Calculated properties

Calculations on Ge–Si bond scission in aqueous Ge(SiH3)3-SiH3, a molecular model of SiGe, by H2O with the aid of H3PO4 (reactants plus 3 explicit H2O, etchant conc. 1 M, direct non-adduct route) with r2SCAN-D4/SMD//B3LYP-D4 (remark: this method missed its lab check; the change with temperature is unreliable; ωB97M-V's barriers for Ge and SiGe are far above those from measured etch rates) yield a log10 of the pseudo-first-order Eyring rate constant per bond in s⁻¹ at 80 °C and 1 mol/L etchant of -16.9 and a log10 of the pseudo-first-order Eyring rate constant per bond in s⁻¹ at 160 °C and 1 mol/L etchant of -13.0.